Calculated properties

| Crystal | Symmetry | System | Theory | Remark | Ionization potential (IP) [eV] | experimental value |
|---|---|---|---|---|---|---|
| HfZrS4 | C2/m | sheet, 2 layers | r2SCAN+D3(BJ) | - | 6.7 | - |
| Al6As5P | P31m | (10-10) surface, 6.0 Å film | DFT-PBE | - | 5.5 | - |
| ThCr2Si2-type BaCu2S2 | - | (100) face, 7.7 Å film | DFT-PBE | - | 3.7 | - |
| 15R-SZn | R3m, #160 | (11-20) face, 5.7 Å film | DFT (LDA) | - | 6.2 | SZn (phase not stated): ionisation energy 7.5 eV (photothreshold) |
| HfSSe | P3m1, #156 | nanosheet, 5 layers | DFT (LDA) | doubtful | 5.8 | - |
| α-V2O5 | Pmmn | (010) surface, 11.5 Å film | DFT-PBE | - | 6.6 | - |
| 3C-SiC | F-43m | (110) surface, 7.7 Å film, hydrogen-capped | r2SCAN+D3(BJ) | - | 5.3 | - |
| MoSeTe | P-3m1, #164 | nanosheet, 2 layers | rVV10 | - | 5.6 | - |